A vacant Si site (Va(Si)) in zinc-blende SiGe in F4̄3m (an ordered alloy, charge -3, spin 1/2, about C2v symmetry, nucleus: Ge with 4 Si at 2.40 to 2.41 Å, 4.16 Å from the atom with the most spin, mean of 4 alike) was studied in r2SCAN on HSE06 geometries, where its net spin on the atom (in its Voronoi cell) equals 0.017 electrons. Within LAK + Boltzmann transport, (110) surface of CsCl-type NiAl after random deposition of 7.5 C atoms per nm² and annealing (averaged over 2 independent structures, in-plane cell area 93 Å²) (remark: the same calculation in r2SCAN missed its lab check on pure metals) is found to have a diffuseness 1 - p of electron scattering (share of drift momentum lost, 0 if specular) of 1.054, an added resistivity times thickness per surface of a thick film (averaged over current directions) of 14.67 μΩ cm nm, an added resistivity times thickness per surface of a thick film (current along [001]) of 9.92 μΩ cm nm and an added resistivity times thickness per surface of a thick film (current along [1-10]) of 19.43 μΩ cm nm.